Computed values

We ran r2SCAN+rVV10 on rev-vdW-DF2 geometries on an ordered monolayer of the carboxylic acid C12H25NO2 (R-COOH → RCOO* + ½ H2, R = 11-aminoundecyl) on unmodified TiN (100) surface (coverage 4.48 molecules nm⁻², 2 per surface cell) (remark: this kind of calculation missed its lab check; such changes were mostly too negative) and found that its coating-induced work function change is -0.63 eV. When the gas-phase reaction SiHCl2I + HI → SiHClI2 + HCl is calculated with transition-state theory with Eckart tunneling on ωB97M-V//ωB97X-D3(BJ) (remark: this method missed its lab check on rates), the log₁₀ reaction probability per collision (100 °C, high-pressure limit) is -27.5, the log₁₀ reaction probability per collision (200 °C, high-pressure limit) is -22.5, the log₁₀ reaction probability per collision (300 °C, high-pressure limit) is -19.2 and the log₁₀ reaction probability per collision (400 °C, high-pressure limit) is -16.9. We ran r2SCAN-D4/SMD//B3LYP-D4 with no outer waters on the aqueous conversion of [Ru(NO3)(OH)3(H2O)2] (octahedral, triplet, ligand bound by 1 O) to [Ru(NO3)(OH)3(H2O)2] (octahedral, singlet, ligand bound by 1 O) (ligand, in any protonation state: nitrate) (remark: not checked against measurements) and found that its standard-state Gibbs free energy change (25 °C) is 18.0 kJ mol⁻¹. When the reaction Si-O + HF → Si-F + H-O of one molecule with one Si-O bond in a-CaMgSi2O6 (at one 1.6 Å bond picked as typical, with the attacked Si bonded to 4 O, and the leaving O to 1 Si, 1 Mg and 1 Ca at angles of 118° and 144° to the bond) is calculated with PBE0-D3(BJ) on r2SCAN+rVV10 geometries (remark: a learned potential made the glass), the calculated E_g(Γ) before the molecule arrives is 6.59 eV. When the surface reaction CHCHCHC_ads → CCHCHC_ads + H_ads on single-crystal Pt(111) is calculated with RPBE//rev-vdW-DF2 (remark: not checked against measurements), the reaction energy at infinite separation of the adsorbed species is 0.11 eV. When interstitial Ar in ScAl7N8 (Cm) (an ordered alloy) is calculated with HSE06 (remark: the guest may have taken a host atom's site; this charge state isn't settled), the nearest-neighbor Ar-Al distance (charge state +4) is 2.51 Å. We ran r2SCAN ΔSCF on r2SCAN+rVV10 geometries on a C atom (bonded to 3 H and C; one of 8 alike) of intact adsorbed Ti(OiPr)4 on bare Ru(0001) slab (coverage 0.63 × 10¹⁴ cm⁻²) (remark: not checked against measurements) and found that its core-level C 1s binding-energy shift (relative to C bonded to 3 H and C in gaseous Ti(OiPr)4, after adding the adsorbate-free surface's work function) is -0.15 eV, its initial-state part of the C 1s shift (relative to C bonded to 3 H and C in gaseous Ti(OiPr)4, after adding the adsorbate-free surface's work function) is 1.64 eV and its final-state (screening) part of the C 1s shift (relative to C bonded to 3 H and C in gaseous Ti(OiPr)4, after adding the adsorbate-free surface's work function) is -1.79 eV. When an O atom (bonded to 4 Zn; 2.88 Å from the defect) at an O vacancy holding one H (charge -1; as H on metal; the missing O was bonded to 2 Ga and 2 Zn; nearest metals Ga at 1.1 Å, Ga at 1.7 Å, Zn at 2.3 Å, Zn at 2.4 Å and Zn at 3.5 Å) in Ga-Zn-O in the amorphous phase (Ga:Zn at. ratio 1:1) is calculated with r2SCAN (remark: such values missed their lab check; a learned potential made the glass; metals trap two of the electrons; the sign means little, as η is near 1), the ¹⁷O QCC (C_Q) is 2.80 MHz and the quadrupolar asymmetry is 0.91.